Formula	Symmetry	Case	Functional	Remark	Result
gas-phase reaction ZnClI → ZnCl + I	-	-	PBE0-D3(BJ)	-	bond dissociation enthalpy at 298 K 310.3 kJ/mol; reaction entropy at 298 K and 1 bar 127 J/(mol K)
titanium aluminum nitride (Ti2AlN)	P63/mmc	interstitial H (H_i) diffusion, quantum tunneling not included, direction of highest diffusivity, lying in the (001) plane, H2 pressure of 1 bar, extrapolated from the dilute limit neglecting compound formation	RPBE + harmonic transition-state theory on rescaled r2SCAN geometries and vibrations	not checked against measurements	log10 of the permeability in atoms/(m s) (100 °C) 10.3; log10 of the permeability in atoms/(m s) (400 °C) 14.2; log10 of the permeability in atoms/(m s) (800 °C) 16.0
reaction CFClI(g) + e⁻ → CClI(g) + F⁻(g)	-	-	B2GP-PLYP-D3(BJ)//ωB97X-D3(BJ)	not checked against measurements	thermochemical threshold energy at 0 K 0.92 eV
gas-phase dissociative ionization e⁻ + PMe2(NHtBu) → PMe(NHtBu)⁺ + CH3 + 2 e⁻	-	-	ωB97M-V//ωB97X-D3(BJ)	not checked against measurements	thermochemical threshold energy at 0 K 9.07 eV
rutile TiO2 with 1 Hf for Ti in 8 formula units	-	(001) film at 0% biaxial strain, space group C2/m, the ideal rutile cell's axes a ≤ b, single domain at 0 K and fixed strain	LDA	the same calculation in r2SCAN+rVV10 missed its lab check; undoped rutile TiO2 comes out much too soft	permittivity between fields of ±1 MV/cm (normal to the film) 202; polarization induced by 1 MV/cm (normal to the film) 17.76 μC/cm²; energy density stored at 1 MV/cm (normal to the film) 8.42 J/cm³
an O vacancy holding one H in amorphous In-Ga oxide (In:Ga = 1:2)	-	charge +1, with H bonded to Ga at 1.72 Å, Ga at 1.82 Å, and 2.31 Å from the nearest O	r²SCAN	a learned potential made the glass; this method's wavenumbers just missed their lab check	highest harmonic wavenumber of H 1510 cm-1; Bader charge of H -0.54 e
slab model of the orthorhombic Pca21 ZrO2 (001) surface (free-standing, 6 cation layers)	-	polar axis c, with 2 × (OH⁻ added on the positive face and H⁺ added on the negative face) per 27 Å² cell, faces named by its polarization as cut	r2SCAN on r2SCAN+rVV10 geometries	not checked against measurements; the film left that phase as it relaxed, and what it became depends on the search; sensitive to the arrangement of H	vacuum level at the polarization's positive face minus that at its negative face 0.00 eV
B1 magnesia	-	Tc_Mg, energetically preferred configuration in each charge state	HSE06	the supercell may bias an open shell's anisotropy; not checked against measurements	slope of the formation energy with tensile biaxial strain in the (001) plane (charge +2, Fermi level at the valence band top) -72 meV/%; slope of the formation energy with tensile strain under uniaxial stress along [110] (charge +2, Fermi level at the valence band top) -35 meV/%